First-principles data

Formula; Case; Method; Lattice constant a [Å]; Lattice constant c [Å]; Mean distance from the doped site to its 4 nearest neighbours [Å]; Change in volume per atom [%]
wurtzite ZnO; point defect Co(Zn), 1 in 24; DFT (r2SCAN); 3.235; 5.211; 1.977; 0.007